DFT results

crystal, symmetry, functional, ΔEf [eV per atom], measured
monoclinic KNaNb2O6, Pm, HSEsol, -2.65, -
Li2CuW2O8, P-1, r2SCAN+U, -2.09, -
cubic HfPd2Cd, Fm-3m, r2SCAN meta-GGA, -0.63, -
monoclinic NaBiO2, C2/c, r2SCAN meta-GGA, -1.48, -
monoclinic CaGe4O9, C2, HSE06 hybrid DFT, -1.94, -
Sn5S6, C2/m, r2SCAN+rVV10, -0.45, -
Mg2BPN4, Pmn21, HSE06 hybrid DFT, -0.85, -
NdCF, C2/m, rev-vdW-DF2, -2.02, -
orthorhombic SmV2O6(IO3), Pbcm, r2SCAN meta-GGA, -2.25, -
tetragonal MgHgSe2, I-42d, r2SCAN+rVV10, -0.83, -
chalcopyrite NaPN2, I-42d, r2SCAN meta-GGA, -0.81, -
cubic Co7Pd, Fm-3m, r2SCAN meta-GGA, 0.06, -
Sc5Ag2Si8, Imm2, r2SCAN meta-GGA, -0.41, -
MnP-type NiSi, -, r2SCAN meta-GGA, -0.47, "formation enthalpy -20.5 kcal/mol, or -0.444 eV/atom (298 K)"
monoclinic Na2MgSnTe4, C2, r2SCAN+rVV10, -0.75, -
hexagonal BaCuBi, P63/mmc, r2SCAN+rVV10, -0.68, -